First-principles data

C16H12FeN8 (#15) was studied in r2SCAN+rVV10, where its hydrogen 1s occupation number per atom equals 0.6 and its centre of gravity of the occupied H 1s states with respect to the top of the valence band equals -6.74 eV. Within r²SCAN, Mg3Ga12Sn (#123) is found to have a tin 5p occupation number per atom of 2.2 and a band center ε_5p − E_F of occupied Sn states of -3.89 eV.